Calculated properties

| Compound | System | Functional | Remark | d_min(Ir–X), X = any neighbouring atom [Å] |
|---|---|---|---|---|
| Ir interstitial in a-SnO₂ | in the -1 charge state, mean over the most stable site of each cell | DFT (r2SCAN) | this method missed its lab check; a learned potential made the glass; charge or spin leaves the guest in some cells | 2.02 |